Computed values

Zn4SbP3Cl4 [Cm] | PBEsol0 | calculated band gap Eg: 2.04 eV
aluminum tetraoxycarbide [Cmc2_1], [010], [100] shear strain component = +6.75% | WC | calculated band gap Eg: 3.76 eV
Mg2RhAl3 [R-3m], at p = 5 GPa | WC | calculated band gap Eg: 0.00 eV
LiIrF6 [R-3m] | DFT (LDA) | calculated band gap Eg: 0.00 eV
LuCuO3 [Pbcm] | LAK | calculated band gap Eg: 1.12 eV
Ge2Ga2S5 [P-3m1], -2.4% isotropic strain within the (0001) plane | N12-SX | calculated band gap Eg: 0.00 eV
Li2MgNi3H9 [P-3m1] | PBEsol+DMFT | calculated band gap Eg: 0.00 eV
ZrNbSe2Te2 [P-3m1] | DFT-HSE06 | calculated band gap Eg: 0.00 eV
cubic antiperovskite Sr3SnO, [110], [001] shear strain component = +1.5% | SOGGA11-X | calculated band gap Eg: 1.45 eV
C6H12N2PdS4 [P-1], at 1.5 GPa | rev-vdW-DF2 | calculated band gap Eg: 2.04 eV
Sr2CaBi2 [Cmc2_1] | DFT-HSE06 | calculated band gap Eg: 0.74 eV
C2H8MgN2O4Te2 [P2_1/c], at p = 8 GPa | r2SCAN50 | calculated band gap Eg: 5.66 eV